DFT results

According to DFT-PBEsol, B2 FeCo (No. 221) has a ΔE_f of 0.0 eV atom⁻¹.